DFT results

crystal, system, functional, remark, result
"chlorinated monoclinic HfO2(-111), with 9.2 Cl per nm²", "ligand transfer Cl* + SiI(CH3)3 → I* + SiCl(CH3)3, which hands I to a top Hf atom (originally bonded to 4 O and 3 Cl), 1.31 nm² cell", HSE06-D3(BJ)//r²SCAN+rVV10, r2SCAN+rVV10 missed its lab check on barriers; a far lower form of the product probably exists; a lower path may exist; includes the strain of a crowded layer, reverse barrier from an intermediate 0.20 eV
"tin-doped α-Ga2O3 (R-3c), 6.25% Ga-site substitution, 2.6×10²¹ cm⁻³", "periodically repeated neutral dopants, lattice constants fixed at the undoped r2SCAN values, no SOC", TASK on r²SCAN geometries, not checked against measurements, E_F − E_C (undoped host with the same number of electrons in jellium) 1.740 eV